First-principles data

cubic indium mononitride, C(N) center, on 1 of 16 sublattice sites; r²SCAN; substitution energy: 3.16 eV
LaAlO3 (Imma), Zn substituting for Al, 1 in 8; optB86b-vdW (remark: doubtful: it includes the strain energy of another functional's geometry); substitution energy: 6.56 eV
Li16Nb2N8O (#148), C(N) center (site 1 of 2), on 1 of 8 sublattice sites; MACE-MPA-0 (machine-learned potential); substitution energy: 3.31 eV
HfZrCN (#156), Se(N) center, on 1 of 9 sublattice sites; PET-OMAD-S (machine-learned potential); substitution energy: 3.31 eV
Zr3TiN4 (#123), Hf(Zr) center (site 1 of 2), +0.75% (001) epitaxial strain, dopant fraction 1/12; r2SCAN+SOC (remark: doubtful: it includes the strain energy of another functional's geometry); substitution energy: 0.09 eV
Ag2CdTiO4 (#164), Ga(Ti) center, on 1 of 4 sublattice sites; MACE-MPA-0 (machine-learned potential); substitution energy: 2.77 eV
Hf3ReS8 (#187), In(Hf) center (site 1 of 2), on 1 of 9 sublattice sites; PBE+D3(BJ); substitution energy: 3.95 eV
SnGe2 (#156), B(Ge) center (next to 4 Ge), on 1 of 16 sublattice sites; PBEsol; substitution energy: 1.39 eV
C15 ZrZn2 (#227), Nb(Zr) center, on 1 of 8 sublattice sites; LDA (remark: doubtful: it includes the strain energy of another functional's geometry); substitution energy: 0.47 eV
Sr3CrN3 (#176), In(Cr) center, on 1 of 4 sublattice sites; PBE; substitution energy: 2.77 eV
MgZn2S3 (#160), Cu(Zn) center (site 1 of 2), on 1 of 8 sublattice sites; PET-OMat-S+D3(BJ) (machine-learned potential); substitution energy: 1.73 eV
GaAl3N4 (#26), Sc(Al) center (site 1 of 3), on 1 of 12 sublattice sites; SevenNet-0 (machine-learned potential); substitution energy: 0.11 eV
zirconium(IV) oxide (ZrO2) (#137), Nb(Zr) center, on 1 of 8 sublattice sites; r²SCAN; substitution energy: 3.32 eV
ThB2C (#166), P(B) center, on 1 of 12 sublattice sites; SevenNet-l3i5 (machine-learned potential); substitution energy: 0.26 eV
MgZn4O5 (#139), Ga(Zn) center (site 2 of 2), on 1 of 20 sublattice sites; r2SCAN+rVV10 (remark: doubtful: it includes the strain energy of another functional's geometry); substitution energy: 0.77 eV
Ga5AlN4As2 (#156), O(N) center (site 2 of 4), on 1 of 12 sublattice sites; MACE-MPA-0+D3(BJ) (machine-learned potential); substitution energy: -1.63 eV
Cu3AsSe4 (I-42m), Zn substituting for Cu (site 1 of 2), 1 in 12; MACE-MPA-0 (machine-learned potential); substitution energy: -0.73 eV
MoCSi (#107), As(C) center, on 1 of 9 sublattice sites; PBEsol; substitution energy: -1.09 eV
MgAl2TiO6 (#164), Cu(Mg) center, on 1 of 4 sublattice sites; PBEsol; substitution energy: 4.91 eV
B3N2P (P3m1), Si substituting for P, 1 in 4; PET-OMat-S (machine-learned potential); substitution energy: 1.24 eV
Sn4As3 (R-3m), Ga substituting for Sn (3-fold site), 1 in 16; r²SCAN (remark: doubtful: it includes the strain energy of another functional's geometry); substitution energy: 0.10 eV
ScAuGe (P63mc), In substituting for Au, 1 in 12; PBE; substitution energy: 2.09 eV
Cd1 Mg2 O4 Zn1 (Pmm2), B dopant on a Zn site, 1/4 substitution; PET-OMat-S+D3(BJ) (machine-learned potential); substitution energy: 0.28 eV
InBTeF4 (#216), Sb(Te) center, on 1 of 4 sublattice sites; PBE; substitution energy: 0.53 eV